- a-HfO₂ with a surface OH coverage of 6.7 per nm², trichloro(cyclopentadienyl)hafnium adsorbed on a full inhibitor layer of aniline (bound by aniline + OH* → C6H6N* + H2O; 4.2 per nm²), less one molecule per cell,, 1.19 nm² surface unit cell: transition-state theory on ωB97M-V//r²SCAN+rVV10 (remark: not checked against measurements; one patch of a glass that a learned potential made; with estimated vibrations) Arrhenius activation energy of molecular desorption (250 °C) 0.84 eV, log10 of the rate constant of molecular desorption in s⁻¹ (150 °C) 7.8, log10 of the rate constant of molecular desorption in s⁻¹ (250 °C) 9.7, log10 of the rate constant of molecular desorption in s⁻¹ (350 °C) 11.0